Simulation summary

According to r2SCAN, Al1 Au1 Sr1 (space group P4/nmm) has a per-atom electron population of the occupied Au(5d) states of 9.7, a barycentre of the filled part of the Au 5d band referenced to the Fermi energy of -5.19 eV, a per-atom electron population of the occupied Al(3p) states of 2.6 and a barycentre of the filled part of the Al 3p band referenced to the Fermi energy of -3.05 eV.
At the r2SCAN level, Ti2MnIr (space group Fm-3m) shows a per-atom electron population of the occupied Ti(3d) states of 2.9, a barycentre of the filled part of the Ti 3d band referenced to the Fermi energy of -2.63 eV, a per-atom electron population of the occupied Mn(3d) states of 6.0, a barycentre of the filled part of the Mn 3d band referenced to the Fermi energy of -1.52 eV, a per-atom electron population of the occupied Ir(5d) states of 7.9 and a barycentre of the filled part of the Ir 5d band referenced to the Fermi energy of -4.12 eV.
At the r2SCAN+rVV10 level, C2H6Cd3I6N2O2 (space group Pnnm) shows a per-atom electron population of the occupied N(2p) states of 4.1, a band center ε_2p − E_VBM of occupied N states of -6.30 eV, a per-atom electron population of the occupied H(1s) states of 0.6, a band center ε_1s − E_VBM of occupied H states of -7.86 eV, a per-atom electron population of the occupied I(5p) states of 5.6 and a band center ε_5p − E_VBM of occupied I states of -1.50 eV.
At the r2SCAN+rVV10 level, C₂₆H₃₄N₄O₆S₂ (space group P1̄) shows a per-atom electron population of the occupied C(2p) states of 2.7, a band center ε_2p − E_VBM of occupied C states of -5.49 eV, a per-atom electron population of the occupied H(1s) states of 0.7, a band center ε_1s − E_VBM of occupied H states of -5.98 eV, a per-atom electron population of the occupied O(2p) states of 4.5 and a band center ε_2p − E_VBM of occupied O states of -4.89 eV.
According to r2SCAN+U, CsFeInF6 (space group C2) has a per-atom electron population of the occupied Cs(5p) states of 6.0, a band center ε_5p − E_VBM of occupied Cs states of -7.52 eV, a per-atom electron population of the occupied Fe(3d) states of 6.1, a band center ε_3d − E_VBM of occupied Fe states of -3.32 eV, a per-atom electron population of the occupied In(5s) states of 0.4 and a band center ε_5s − E_VBM of occupied In states of -7.44 eV.
According to r2SCAN, Al3 Pd1 Y1 (space group P2₁/m) has a per-atom electron population of the occupied Y(4d) states of 2.2, a barycentre of the filled part of the Y 4d band referenced to the Fermi energy of -1.97 eV, a per-atom electron population of the occupied Pd(4d) states of 9.3, a barycentre of the filled part of the Pd 4d band referenced to the Fermi energy of -4.34 eV, a per-atom electron population of the occupied Al(3p) states of 2.2 and a barycentre of the filled part of the Al 3p band referenced to the Fermi energy of -3.25 eV.
At the r2SCAN level, Cu2 Ge1 Ni1 (space group I4/mmm) shows a per-atom electron population of the occupied Cu(3d) states of 9.7, a barycentre of the filled part of the Cu 3d band referenced to the Fermi energy of -3.32 eV, a per-atom electron population of the occupied Ni(3d) states of 9.0, a barycentre of the filled part of the Ni 3d band referenced to the Fermi energy of -1.79 eV, a per-atom electron population of the occupied Ge(4s) states of 1.5 and a barycentre of the filled part of the Ge 4s band referenced to the Fermi energy of -9.49 eV.
According to r2SCAN, Cu2 Mg1 Pd1 Sc4 (space group R3̄m) has a per-atom electron population of the occupied Sc(3d) states of 1.9, a barycentre of the filled part of the Sc 3d band referenced to the Fermi energy of -1.70 eV, a per-atom electron population of the occupied Pd(4d) states of 9.3, a barycentre of the filled part of the Pd 4d band referenced to the Fermi energy of -3.86 eV, a per-atom electron population of the occupied Cu(3d) states of 9.7 and a barycentre of the filled part of the Cu 3d band referenced to the Fermi energy of -3.14 eV.
According to r2SCAN, Ag2 Y1 Zn2 (space group C2/m) has a per-atom electron population of the occupied Y(4d) states of 2.6, a barycentre of the filled part of the Y 4d band referenced to the Fermi energy of -2.21 eV, a per-atom electron population of the occupied Ag(4d) states of 9.8, a barycentre of the filled part of the Ag 4d band referenced to the Fermi energy of -5.17 eV, a per-atom electron population of the occupied Zn(3d) states of 10 and a barycentre of the filled part of the Zn 3d band referenced to the Fermi energy of -7.58 eV.
According to r2SCAN, Ag5 Au2 Ge1 (space group Pbam) has a per-atom electron population of the occupied Ag(4d) states of 9.9, a barycentre of the filled part of the Ag 4d band referenced to the Fermi energy of -4.79 eV, a per-atom electron population of the occupied Au(5d) states of 9.7, a barycentre of the filled part of the Au 5d band referenced to the Fermi energy of -4.54 eV, a per-atom electron population of the occupied Ge(4s) states of 1.8 and a barycentre of the filled part of the Ge 4s band referenced to the Fermi energy of -8.28 eV.
At the r2SCAN+rVV10 level, C14H20N2O4 (space group C2/c) shows a per-atom electron population of the occupied C(2p) states of 2.7, a band center ε_2p − E_VBM of occupied C states of -5.12 eV, a per-atom electron population of the occupied H(1s) states of 0.6, a band center ε_1s − E_VBM of occupied H states of -5.28 eV, a per-atom electron population of the occupied O(2p) states of 4.6 and a band center ε_2p − E_VBM of occupied O states of -3.03 eV.
According to r2SCAN, La1 N1 O1 Sr1 (space group P4/mmm) has a per-atom electron population of the occupied N(2p) states of 4.2 and a band center ε_2p − E_VBM of occupied N states of -1.39 eV.
At the r2SCAN level, ScMnRhPd (space group F-43m) shows a per-atom electron population of the occupied Pd(4d) states of 9.3 and a barycentre of the filled part of the Pd 4d band referenced to the Fermi energy of -3.88 eV.
According to r2SCAN+rVV10, Bi1 La4 N1 Sb1 (space group Cmcm) has a per-atom electron population of the occupied Bi(6p) states of 3.7, a barycentre of the filled part of the Bi 6p band referenced to the Fermi energy of -2.48 eV, a per-atom electron population of the occupied Sb(5s) states of 1.5, a barycentre of the filled part of the Sb 5s band referenced to the Fermi energy of -9.37 eV, a per-atom electron population of the occupied Sb(5p) states of 3.7 and a barycentre of the filled part of the Sb 5p band referenced to the Fermi energy of -2.62 eV.
According to r2SCAN, Ba2MnPt3Sn4 (space group P-4m2) has a per-atom electron population of the occupied Sn(5s) states of 1.6, a barycentre of the filled part of the Sn 5s band referenced to the Fermi energy of -7.46 eV, a per-atom electron population of the occupied Sn(5p) states of 3.1 and a barycentre of the filled part of the Sn 5p band referenced to the Fermi energy of -2.79 eV.
At the r2SCAN+U level, Np1 O6 Sr2 Zr1 (space group C2/m) shows a per-atom electron population of the occupied O(2p) states of 5.0 and a band center ε_2p − E_VBM of occupied O states of -3.17 eV.